Calculated properties

Calculations on Fe4NbHf5 (P4/mmm) with r²SCAN-L yield an electronic density of states near the Fermi level (within about 0.2 eV) of 0.441 states/eV per atom.
Calculations on Cu2Sb3 (R-3c) with DFT-r2SCAN yield an electronic density of states near the Fermi level (within about 0.2 eV) of 0.348 states/eV per atom.
With DFT-HSE06, we obtain for a (100)-oriented Al2Pd5La surface (I4/mmm) (d_slab = 10.4 Å) an electronic density of states near the Fermi level (within about 0.2 eV) of 0.359 states/eV per atom.
Calculations on a (11-20)-oriented Cu4NaS4 surface (P-3m1) (d_slab = 5.6 Å) with DFT-r2SCAN yield an electronic density of states near the Fermi level (within about 0.2 eV) of 0.323 states/eV per atom.
Calculations on the (101) surface of Ca3Ag2Zn (P4/mmm) (3.4 Å film) with DFT-r2SCAN (remark: doubtful) yield an electronic density of states near the Fermi level (within about 0.2 eV) of 0.855 states/eV per atom.
Calculations on a (110)-oriented Zn2ZrSc surface (Fm-3m) (d_slab = 7.0 Å) with DFT-HSE06 yield an electronic density of states near the Fermi level (within about 0.2 eV) of 0.714 states/eV per atom.
With DFT-r2SCAN, we obtain for a (010)-oriented TiHfSi surface (Pnma) (d_slab = 5.5 Å) an electronic density of states near the Fermi level (within about 0.2 eV) of 0.953 states/eV per atom.
With DFT-r2SCAN, we obtain for a (100)-oriented film of Al3Sc2Ge2 (≈10-Å-thick layer, indices in the ordered crystal's lattice basis) an electronic density of states near the Fermi level (within about 0.2 eV) of 0.532 states/eV per atom.
Calculations on a (110)-oriented NbTiCN surface (I41md) (d_slab = 4.6 Å) with DFT-r2SCAN yield an electronic density of states near the Fermi level (within about 0.2 eV) of 0.461 states/eV per atom.
Calculations on Al2NiTa (P4/mmm) with DFT (LDA) yield an electronic density of states near the Fermi level (within about 0.2 eV) of 0.451 states/eV per atom and an average Fermi velocity of 4.375 10⁵ m/s.
With DFT-r2SCAN, we obtain for a (100)-oriented Cr4Mo surface (I4/m) (d_slab = 12.9 Å) an electronic density of states near the Fermi level (within about 0.2 eV) of 0.778 states/eV per atom.
Calculations on a (110)-oriented NiRh3 surface (Pmmm) (d_slab = 10.8 Å) with DFT-PBEsol yield an electronic density of states near the Fermi level (within about 0.2 eV) of 1.764 states/eV per atom.
With DFT-PBEsol, we obtain for the (100) surface of Nb3Si2 (P4/mbm) (13.4 Å film) an electronic density of states near the Fermi level (within about 0.2 eV) of 0.687 states/eV per atom.
With PBEsol+SOC, we obtain for GaPt2Fe (I4/mmm) an electronic density of states near the Fermi level (within about 0.2 eV) of 0.848 states/eV per atom, a largest atomic spin magnetic moment of 2.882 μ_B and a largest magnitude of the atomic orbital moment μL of 0.038 μ_B.
Calculations on the (110) surface of VNi5 (C2/m) (12.5 Å film) with DFT-PBEsol yield an electronic density of states near the Fermi level (within about 0.2 eV) of 1.077 states/eV per atom.
With DFT (LDA), we obtain for a (100)-oriented SnNi2U2 surface (P4/mbm) (d_slab = 10.0 Å) an electronic density of states near the Fermi level (within about 0.2 eV) of 1.973 states/eV per atom, a DOS spin polarization near EF of 38.03 % and a largest atomic spin magnetic moment of 1.073 μ_B.